DFT (r2SCAN) predicts that DyZnGa in P63/mmc has a K0 of 82 GPa.
DFT (r2SCAN) predicts that Ti6O in P-31m, trigonal has a K0 of 142 GPa.
DFT (r2SCAN) gives Na4VO4 in P-1 a K0 of 57 GPa.
r2SCAN+rVV10 gives CuGa2AsSe2 in I-4m2, tetragonal a K0 of 73 GPa.
DFT (r2SCAN) gives YAl3N4 in P-43m, cubic a K0 of 174 GPa.
DFT (r2SCAN) gives Ca2Rh5B4 in Fmmm a K0 of 171 GPa.
DFT (r2SCAN) gives TiRh2Cu in P4/mmm, tetragonal a K0 of 220 GPa.
r2SCAN+rVV10 gives C2H9P2O6N in P-1, triclinic a K0 of 27 GPa.